{"compound": "OH/H-terminated Ge(100)-(2×1) (one of each per dimer, all OH on the same side of the dimer row)", "system": "Br atom (no bond to the surface; accepting 2 H bonds from O) of reacted HBr (split into Br (with no bond to the surface) and H (on O)), adsorbate coverage of 0.78 per nm²", "method": "r2SCAN ΔSCF on r2SCAN+rVV10 geometries", "remark": "not checked against measurements; other products may be lower", "chemical shift ΔEb of the bromine 3d5/2 binding energy relative to bromine bonded to hydrogen in HBr vapour [eV]": -4.95, "initial-state component of the Br 3d5/2 binding energy shift with respect to Br bound to H in gaseous HBr [eV]": -1.99, "final-state contribution to the Br 3d5/2 core-level shift relative to Br bonded to H in gas-phase HBr [eV]": -2.96}